{"formula": "Ga2AlN2P", "sg": "Imm2", "case": "neutral Al vacancy, 30-atom cell, from the pure elements", "xc": "DFT (LDA)", "remark": "doubtful: it includes the strain energy of another functional's geometry", "formation energy [eV]": 3.89}
{"formula": "hexagonal ZrHfAsP", "sg": "P-6m2", "xc": "PET-OMat-S (machine-learned potential)", "lowest optical phonon at the zone centre (negative if imaginary) [cm⁻¹]": 83.11}
{"formula": "orthorhombic InZn₂AgSr (100)", "sg": "Imm2", "case": "8.7 Å thick", "xc": "hybrid DFT (HSE06)", "remark": "doubtful: it includes the strain energy of another functional's geometry", "surface energy [J/m2]": 0.73}
{"formula": "monoclinic Pt₂CoNi₃", "sg": "Pm", "xc": "DFT (PBEsol)", "net magnetic moment [μB/atom]": 0.74}
{"formula": "tetragonal Ga₈RuU₂", "sg": "P4/mmm", "case": "In_Ga center (site 2 of 3), 3.12% In doping", "xc": "DFT (r2SCAN)", "remark": "not the ground state", "density of states within about 0.4 eV of the Fermi level [states/eV per atom]": 0.538, "spin polarisation near the Fermi level [%]": 19.94, "net spin moment of the cell [μB]": 19.27, "largest spin moment on one atom [μB]": 2.221}
{"formula": "tetragonal PtCoZr₄ (101)", "sg": "P4/mcc", "case": "4.1 Å thick", "xc": "DFT (r2SCAN)", "surface energy [J/m2]": 1.78}
{"formula": "Mg5In", "sg": "C2", "case": "Au substituting for Mg (site 5 of 5), 1 in 50", "xc": "TM", "remark": "doubtful: it includes the strain energy of another functional's geometry", "substitution energy [eV]": -0.71}
{"formula": "monoclinic Pd₄GeSi₃", "sg": "Pm", "case": "Sn_Si center (site 3 of 3), 1/12 substitution", "xc": "hybrid DFT (HSE06)", "remark": "doubtful: it includes the strain energy of another functional's geometry", "substitution energy [eV]": 0.22}
{"formula": "hexagonal Zn₃CuPd₂Hf₃", "sg": "P-62m", "xc": "DFT (r2SCAN)", "formation energy [eV/atom]": -0.48}
{"formula": "tetragonal Ti₄N₃", "sg": "I4/mmm", "xc": "r2SCAN+D3(BJ)", "formation energy [eV/atom]": -1.80}
{"formula": "cubic Ti (titanium)", "sg": "Fm-3m", "case": "Ta_Ti center, 1/27 substitution", "xc": "DFT (PBEsol)", "substitution energy [eV]": 0.24}
{"formula": "monoclinic Al₄Ga₃InAs₈", "sg": "C2", "xc": "DD-RSH-CAM", "computed widest gap near the Fermi level [eV]": 1.645, "computed gap between filled and empty levels [eV]": 1.645}
{"formula": "trigonal NiScMg", "sg": "P31m", "case": "Co_Ni center (9-fold site), 1/9 substitution", "xc": "hybrid DFT (HSE06)", "density of states within about 0.4 eV of the Fermi level [states/eV per atom]": 0.609}
{"formula": "tetragonal Bi₂Ag₂O₂SSe", "sg": "P4mm", "xc": "r2SCANh", "computed widest gap near the Fermi level [eV]": 1.333, "computed gap between filled and empty levels [eV]": 1.333}
{"formula": "zircon (ZrSiO₄)", "case": "Se_Si center, 1/6 substitution", "xc": "DFT (LDA)", "remark": "doubtful: it includes the strain energy of another functional's geometry", "substitution energy [eV]": 9.01}
{"formula": "trigonal TiWC₂ (10-10)", "sg": "P31m", "case": "14.8 Å thick", "xc": "DFT (LDA)", "work function [eV]": 5.34}
{"formula": "rhombohedral MoVTaC₂", "sg": "R3m", "xc": "DFT (r2SCAN)", "lattice constant a [Å]": 3.042, "lattice constant c [Å]": 21.41}
{"formula": "orthorhombic V₃TaTi₄Si₈", "sg": "Pmm2", "case": "neutral Va_Ti center (site 3 of 4), simulation box of 32 atoms", "xc": "OFR2", "density of states within about 0.4 eV of the Fermi level [states/eV per atom]": 0.635}
{"formula": "tetragonal SnMnFe₂N", "sg": "P4/mmm", "xc": "DFT (PBEsol)", "remark": "doubtful", "bulk modulus [GPa]": 187}
{"formula": "monoclinic AlIn₂F₆", "sg": "C2/m", "xc": "DFT (PBEsol)", "density of states within about 0.4 eV of the Fermi level [states/eV per atom]": 0.060}
{"formula": "rhombohedral InHf₂N", "sg": "R3m", "case": "neutral Hf_In center, simulation box of 28 atoms", "xc": "r2SCAN+D3(BJ)-ATM", "density of states within about 0.4 eV of the Fermi level [states/eV per atom]": 0.400}
{"formula": "B27 titanium monosilicide", "case": "Pt_Si center, 1/16 substitution", "xc": "DFT (PBEsol)", "density of states within about 0.4 eV of the Fermi level [states/eV per atom]": 0.513}
{"formula": "Hf2Zr3Rh3", "sg": "Immm", "xc": "hybrid DFT (HSE06)", "density of states within about 0.2 eV of the Fermi level [states/eV per atom]": 0.715}
{"formula": "tetragonal Pt₇V (100)", "sg": "I4/mmm", "case": "5.8 Å thick", "xc": "DFT (LDA)", "work function [eV]": 5.50}